Computed values

RPBE at r2SCAN's lattice run on baddeleyite-type HfO₂, lithium interstitial, C1-symmetric defect with net charge +1 finished: average Li–O bond length over 2 bonds to the defect Li = 1.848 angstrom